Within r²SCAN+U, ZrWO4 (space group I41/amd) is found to have a free path beyond which half of the heat is carried at 300 K by the Boltzmann equation in r2SCAN+U of 30.1 nm and a share of the heat-carrying phonons' scattering that is by four-phonon collisions in r2SCAN+U at 300 K of 4 %.
hexagonal CoFe₃Pa₂ (space group P6₃/mmc, #194) was studied in r2SCAN, where its width of the hyperbolic range of photon energy equals 0.00 eV, its chroma C* equals 2, its lightness L* equals 82, its redness a* equals 0.00, its yellowness b* equals 2 and its least plasma energy over polarisations equals 2.87 eV.